HSE06 hybrid DFT gives trigonal titanium tungsten aluminum carbide (TiWAlC) (P-3m1, #164) a bulk modulus of 181 GPa.
r2SCAN meta-GGA gives Rb2AsI5 (I4mm) a formation energy of -1.11 eV per atom.
r2SCAN meta-GGA predicts that rhombohedral sodium lanthanum indium iodide (NaLaIn2I6) (R3, #146) (remark: without LO-TO splitting) has a highest zone-center phonon of 131 cm⁻¹.
r2SCAN meta-GGA predicts that orthorhombic La2Co4AsP3 (Amm2, #38) has a density of states within about 0.2 eV of the Fermi level of 0.606 states/eV per atom, a spin polarisation near the Fermi level of 9.05 % and a largest spin moment on one atom of 0.843 μB.